With r2SCAN, we obtain for HfO2 (R-3) a magnetic moment of 0.00 Bohr magnetons per atom.
With r²SCAN+rVV10, we obtain for K6Bi2O (C2/m) a crystal density of 3.57 g/cc, a ΔE vs. competing phases of 33 meV per atom and a cohesive energy of the solid of 2.24 eV per atom.
Calculations on Al5Ag2Mn9 (P4mm) with r2SCAN yield an E_form of -0.17 eV per atom.
With the study of doping limits (r²SCAN, against HSE06's band edges), we obtain for orthorhombic ZnGeN2 a p-type Fermi-level pinning energy above the valence-band maximum of 1.23 eV and an n-type doping limit (E_CBM − EF) of -0.02 eV.
Calculations on Si2O9P2 (P1) with HSE06 yield a theoretical electronic band gap of 7.76 eV.
With PBEsol, we obtain for a (111)-oriented surface of NiWTi2 (Fm-3m) (no spin) an E_vac − EF of 3.99 eV.
Calculations on CaGe (P21/c) with r2SCAN yield an E_form of -0.69 eV per atom.
Calculations on CuNb3 (P4/nmm) with r2SCAN yield a crystal density of 8.58 g/cc, a ΔE vs. competing phases of 33 meV per atom, a cohesive energy of the solid of 5.77 eV per atom and a Fermi-level density of states of 0.83 per eV per atom.
Calculations on a (100)-oriented surface of ordered Sc0.25Al0.75N (Amm2) with r2SCAN (remark: from the mean of two faces 2.0 eV apart) yield a χ (semilocal DFT) of 1.84 eV and a semi-local DFT ionization potential (IP) of 5.25 eV.
Calculations on Ag2Ir4Sc5Na (P4/mmm) with r2SCAN yield a shear modulus G of 45 GPa and a Young modulus of 117 GPa.
Calculations on a (101)-oriented surface of TiTe3 (P21/m) with r²SCAN+D4 yield an E_vac − EF of 4.58 eV.
With r2SCAN, we obtain for a (331)-oriented surface of Ru2VSc (Fm-3m) a surface energy σ of 2.58 J m⁻².
Calculations on OsZn16Si15N32 (P1) with r²SCANh yield a mean atomic volume of 10.4 Å3/atom.
With r2SCAN, we obtain for Mn2As2O7 (C2) a magnetic moment of 0.00 Bohr magnetons per atom.
Calculations on normal spinel TiFe2O4 with HSE06 yield a theoretical electronic band gap of 2.80 eV. Experiment gives it a band gap of 2.2 eV.
With HSE06, we obtain for Co2Mg7O9 (Fm-3m) (remark: the magnetic order is undecided) a max. atomic moment of 2.62 μ_B and a Js of 0.00 T.
With r2SCAN, we obtain for Y6Zr3NbSn6 (P312) a shear modulus G of 54 GPa and a Young modulus of 134 GPa.
With r2SCAN, we obtain for a (10-14)-oriented surface of InNi3Mn2 (P-3m1) an E_vac − EF of 4.55 eV.
Calculations on SnGeO4 (I41md) with HSE06 yield a theoretical electronic band gap of 3.06 eV.
With r²SCAN+rVV10, we obtain for Ba2La5MgGa12 (R-3m) an E_form of -0.69 eV per atom.
Calculations on Zn2PCl (P212121) with HSE06 yield a magnetic moment of 0.00 Bohr magnetons per atom.
Calculations on the (021) surface of Sc2ZrO (Cmmm) with r2SCAN yield a surface energy σ of 1.42 J m⁻².
Calculations on Zn2PtO4 (Cm) with BEEF-vdW yield a mean atomic volume of 11.8 Å3/atom.
Calculations on BeZn3Te4 (P-43m) with HSEsol yield a magnetic moment of 0.00 Bohr magnetons per atom.
With r2SCAN, we obtain for Ti8Rb5O18 (Pm) an E_form of -3.00 eV per atom.
Calculations on SnAgNaTe2 (P4/nmm) with r²SCAN+rVV10 yield a theoretical minimum direct band gap of 0.73 eV.
With r²SCAN+rVV10, we obtain for Zn2GeSe4 (I-4) a mean atomic volume of 23.4 Å3/atom.
Calculations on Hf2GeSeS4 (P21/m) with the study of doping limits (r²SCAN+rVV10, against HSE06's band edges) yield an n-type doping limit (E_CBM − EF) of 0.04 eV and a p-type Fermi-level pinning energy above the valence-band maximum of -0.56 eV.
Calculations on a (100)-oriented surface of Be2ZnS3 (Cc) with r2SCAN yield a surface energy σ of 0.60 J m⁻².
With r²SCAN+rVV10, we obtain for Zr2YO5Cl (P21/c) a magnetic moment of 0.00 Bohr magnetons per atom.
Calculations on Al2La4N3 (P-3m1) with PBEsol yield a mean atomic volume of 20.8 Å3/atom.
Calculations on InTa36Si17C18 (P-6m2) with r2SCAN yield a bulk modulus of 232 GPa.